First-principles data

[r2SCAN+rVV10] parallel-plate capacitor of wurtzite-type Al0.67Sc0.33N(0001) with both Mo(110) plates grounded, 8 cation planes thick, ordered alloy with zigzag chains of the rarer cation, bcc Mo strained to fit the film, abrupt single-domain model, with Pt in place of the metal of the electrode's first plane at its top interface, polarized toward the top interface, planes counted from the interface that the polarization points away from (remark: not checked against measurements; an electrode reconstructed): out-of-plane polar cation–anion displacement δz in cation plane 1 = 0.55 Å, out-of-plane polar cation–anion displacement δz in cation plane 2 = 0.52 Å, out-of-plane polar cation–anion displacement δz in cation plane 3 = 0.52 Å, out-of-plane polar cation–anion displacement δz in cation plane 4 = 0.53 Å, out-of-plane polar cation–anion displacement δz in cation plane 5 = 0.52 Å, out-of-plane polar cation–anion displacement δz in cation plane 6 = 0.52 Å
[r2SCAN+rVV10] short-circuited Rh/o-Hf0.5Zr0.5O2/Rh heterostructure (polar Pca2_1 phase, all layers (111)-oriented), 6 cation planes thick, ordered alloy, fcc Rh strained to fit the film, abrupt single-domain model, polarization counted from cubic fluorite, with 1/2 O added for each outermost cation at its top interface, polarized toward the top interface, planes counted from the interface that the polarization points away from (remark: not checked against measurements): out-of-plane polar cation–anion displacement δz in cation plane 1 = 0.17 Å, out-of-plane polar cation–anion displacement δz in cation plane 2 = 0.21 Å, out-of-plane polar cation–anion displacement δz in cation plane 3 = 0.21 Å, out-of-plane polar cation–anion displacement δz in cation plane 4 = 0.20 Å, out-of-plane polar cation–anion displacement δz in cation plane 5 = 0.21 Å, out-of-plane polar cation–anion displacement δz in cation plane 6 = 0.25 Å